* wurtzite AlN (P63mc): PBEsol effective mass of electrons 0.30 m₀
* Al<sub>5</sub>Au<sub>3</sub> (#47): MS-PBEl DOS within ~0.2 eV of E<sub>F</sub> 0.335 states/eV per atom
* Sn<sub>3</sub>ZrS<sub>5</sub>Te<sub>3</sub> (#156), at 0.5 GPa: LDA DOS within ~0.4 eV of E<sub>F</sub> 0.269 states/eV per atom
* SnNi<sub>2</sub>La<sub>2</sub>SiC<sub>2</sub> (#99): PET-OMat-S (machine-learned potential) elastic constant C<sub>44</sub> 42.44 GPa, Poisson's ratio (Voigt–Reuss–Hill average) 0.311, v<sub>L</sub> (polycrystal) 4.957 km s⁻¹, S-wave velocity of the polycrystalline material 2.595 km s⁻¹, elastic-constant Debye temperature T<sub>D</sub> 331.4 K
* Nb<sub>2</sub>Si<sub>5</sub>C<sub>4</sub>Ge<sub>3</sub> (#160), at 1 GPa: GFN1-xTB (tight binding) calculated E<sub>g</sub> 0.00 eV
* gray arsenic (#166), (0001)-plane biaxial strain: +1.2%: r²SCAN+D3(BJ) a-axis length 3.804 Å, c-axis lattice parameter 10.36 Å, D<sub>calc</sub> 5.751 g/cm^3, average nearest-neighbor distance 2.531 Å, shortest As nearest-neighbour distance 2.531 Å, distance from As to its farthest first-shell neighbor 2.531 Å [experimental value: unstrained As (α (A7), R-3m): a = 3.76, c = 10.55 Å (hexagonal axes); unstrained As (α, R-3m): density 5778 kg/m³ (299 K)]
* Ti6AlInN2 (P4/mmm): HSE06 calculated E<sub>g</sub> 0.00 eV
* C<sub>18</sub>H<sub>10</sub>Te<sub>4</sub> (#2): r²SCAN+D3(BJ) (remark: without LO-TO splitting) highest optical phonon frequency at Γ 3207 cm^-1
* Fe<sub>2</sub>Cu<sub>2</sub>Sr<sub>3</sub>O<sub>5</sub>S<sub>2</sub> (#139), (001)-plane biaxial strain: +2%: PBEsol calculated E<sub>g</sub> 0.00 eV
* Ni<sub>4</sub>Pt<sub>3</sub>Mn (#123): r2SCAN (remark: not the ground state; doubtful; without LO-TO splitting) highest optical phonon frequency at Γ 261 cm^-1
* TaZrHfSe<sub>6</sub> (#146): TPSS spectral reflectance at 589 nm 40.95 %, refractive index at 589 nm 2.202, imaginary refractive index (589 nm) 2.160, refractive index at 193 nm 1.779, imaginary refractive index (193 nm) 2.110
* C4H6Se (C2/c): vdW-DF-cx calculated minimum direct energy gap 1.552 eV
* Mn2Al (I4/mmm), +1% biaxial strain in the (110) plane, other dimensions held: r2SCAN DOS within ~0.2 eV of E<sub>F</sub> 0.948 states/eV per atom, mean carrier speed at the Fermi energy 2.203 10⁵ m/s, energy relative to the unstrained structure 3.816 meV atom⁻¹, mean biaxial stress (tension positive) 5.124 GPa
* Sn<sub>3</sub>Pb<sub>4</sub>S<sub>7</sub> (#44), -1.5% uniaxial deformation along [100]: r2SCAN a-axis length 4.113 Å, lattice constant b 5.914 Å, c-axis lattice parameter 29.51 Å, D<sub>calc</sub> 6.521 g/cm^3, average nearest-neighbor distance 2.917 Å, shortest Pb nearest-neighbour distance 2.943 Å
* CBrN (#107): TASK effective mass of electrons 0.98 m₀
* Sn<sub>6</sub>GeSi<sub>5</sub> (#156): vdW-DF3-opt2 cell volume per atom 27.5 Å3/atom